Compound & Space group & System & Method & Volume [Å³/atom] \\
\hline
MgZr2Rh & P4mm & at 3 GPa & MS0 & 19.0 \\
Cd4HgS4Te & Imm2 & -2% biaxial strain in the (001) plane & r2SCAN & 27.0 \\
MoNiAl2 & Fm-3m & +2% biaxial strain in the (001) plane & AM05 & 13.5 \\
Heusler NbNi2Ga & - & - & N12 & 12.9 \\
Bi6S2Se2Te5 & C2/m & - & rVV10 & 33.2 \\
Ba4P2O & Cmce & +0.5% biaxial strain in the (001) plane & PBEsol & 30.7 \\
Ga3AlPAs3 & R3m & - & HSE06 & 22.3 \\
HfThI8 & I-4m2 & - & r2SCAN & 39.2 \\
MgIn2Se4 (magnesium indium selenide) & I-4 & - & vdW-DF3-opt2 & 28.3 \\
Si3Ge7 & R3m & +1% biaxial strain in the (0001) plane & r2SCAN & 22.3 \\
Ti2ZrN3 & I4/mmm & - & LDA & 10.1 \\
RuAsSe & P21/c & - & r2SCAN & 17.7 \\
LaY2Ga & P4/mmm & - & r2SCAN+D3(BJ)-ATM & 28.6 \\
PtRuCuAl & P42/mmc & - & optPBE-vdW & 13.8 \\
In6NP2As3 & P3m1 & - & optPBE-vdW & 26.5 \\
Zn2SnS4 & I-42m & - & r2SCAN & 22.5 \\